Computed values

MoPt2-type Ni₂V | HSE06 hybrid DFT | density of states within about 0.2 eV of the Fermi level: 0.609 states/eV per atom | mean Fermi velocity: 4.962 10⁵ m/s
tetragonal GeN₄Sc₂Zn (space group I4̄, #82) | PET-MAD-S 1.6 (machine-learned potential) (remark: without LO-TO splitting) | top optical phonon: 696 cm-1